Formula	Symmetry	System	Functional	Remark	Result	experimental value
KNbO3	Amm2	+1.2% biaxial strain in the (001) plane	WC	-	energy relative to the unstrained cell 3.867 meV/atom; mean in-plane stress, positive in tension 3.963 GPa	-
WMnFeAl	F-43m	-	MACE-MPA-0 (machine-learned potential)	-	lowest optical phonon at the zone centre (negative if imaginary) 164.1 cm⁻¹	-
Br1 F1 Rb1	I4/mmm, no. 139	-	r2SCAN	-	volume 26.7 Å³ per atom	-
SrIrZnGa	R3m	-	r2SCAN	-	formation energy -0.44 eV per atom	-
Sc2BAlN4	P3m1	-	HSE06	-	computed band gap 3.70 eV	-
scheelite-type ScVO4	I41/a	+1.5% biaxial strain in the (001) plane, other dimensions held	PBEsol	-	static dielectric constant 26.5	-
IrNiCuAl3	P4mm	-	r²SCAN+rVV10	-	volume 12.6 Å³ per atom	-
indium manganese gallium fluoride (InMnGaF6)	P312, no. 149	(0001) plane strained biaxially by +1.5%	PBEsol+DMFT	-	largest lasting moment of a d shell in the paramagnet 4.924 μB; largest instantaneous moment of a d shell 4.932 μB	-
RbSrTlCl6	P312	on the lattice of CsSrTlCl6	r2SCAN	-	static dielectric constant 7.0	-
scandium hafnium titanium nitride (ScHfTi2N4)	P2/m, no. 10	-	PBEsol	-	elastic Debye temperature 748.4 K	-
Ag2 Ba1 Ge1 Si1	Fmm2, no. 42	-	HSE06	-	computed band gap 0.00 eV	-
CuInGa4Te8	P-42m	-	r2SCAN	without LO-TO splitting	highest zone-center phonon frequency 233 cm⁻¹	-
copper indium telluride	R3m, no. 160	-	TM	-	computed band gap 0.00 eV	CuInTe2 (chalcopyrite, I-42d): band gap 0.95 eV (298 K)
intermetallic Mg3Ir2RhAl3	P-62m, no. 189	-	PET-OMAD-S (machine-learned potential)	-	elastic constant C44 62.11 GPa; Poisson's ratio (Hill average) 0.307; longitudinal speed of sound in a polycrystal 5.123 km/s; transverse speed of sound in a polycrystal 2.703 km/s; elastic Debye temperature 361.9 K	-
intermetallic Hf2WCu	P4/mmm, no. 123	-	rMS-RPBEl	-	density of states within about 0.2 eV of the Fermi level 0.879 states/eV per atom; mean Fermi velocity 4.072 10⁵ m/s	-
thallium astatide	Fm-3m, no. 225	-	r²SCAN+rVV10	-	computed smallest direct gap 1.812 eV	-